crystal; space group; theory; colour CIELAB (L*); colour CIELAB (a*); colour CIELAB (b*); colour CIELAB (C*)
rhombohedral calcium zirconium phosphide (CaZrP2); R-3m, no. 166; r²SCAN; 71; 0.00; 19; 19
monoclinic Bi2La4PN2; C2/m, no. 12; r2SCAN+rVV10; 62; -2; -5; 5
tetragonal Fe-Ir compound FeIr8; I4/mmm, no. 139; r²SCAN; 89; 0.00; 1; 1
orthorhombic scandium palladium silicide (Sc2Pd3Si5); Ibam, no. 72; r²SCAN; 77; 1; 1; 1
tetragonal Nb-Pd-Cu compound Nb2Pd9Cu; P4/mmm, no. 123; r²SCAN; 84; 2; 1; 2
hexagonal lanthanum iron cobalt boride (LaFeCo3B); P6/mmm, no. 191; r²SCAN; 80; -2; 1; 3
MgGaSi; Pnma; r²SCAN; 83; 2; -6; 6
Pd9Cu2In; P4/mmm; r²SCAN; 85; 0.00; 4; 4
tetragonal calcium lanthanum rhodium arsenide (CaLa2Rh4As3); P-4m2, no. 115; r²SCAN; 77; 1; 1; 1
orthorhombic Ca-Mg-Zn compound CaMg4Zn; Pmma, no. 51; r²SCAN; 91; -1; 0.00; 1
monoclinic PtNb2Se2S4; C2/m, no. 12; r2SCAN+rVV10; 66; -1; -2; 2
monoclinic Sr-Pt-Sn compound Sr2PtSn; P21/m, no. 11; r²SCAN; 69; 7; 7; 10